First-principles data

wolframite-type indium vanadate, tellurium incorporated on the indium sublattice, 1/4 substitution / DFT-r2SCAN / total magnetization of the cell 1 μB / maximum local spin moment 0.703 μB
rhombohedral CaBi2SnO6 (R3), gallium incorporated on the tin sublattice, 1/4 substitution / DFT-r2SCAN / total magnetization of the cell 1 μB / maximum local spin moment 0.056 μB
rhombohedral YHBrI (R3m), neutral yttrium interstitial, supercell size: 28 atoms / rev-vdW-DF2 / total magnetization of the cell 1 μB / maximum local spin moment 0.329 μB
trigonal Ga5AlP2As4 (P3m1), germanium incorporated on the phosphorus sublattice (site 2 of 2), 1/8 substitution / DFT-PBEsol (remark: doubtful) / total magnetization of the cell 0.401 μB / maximum local spin moment 0.046 μB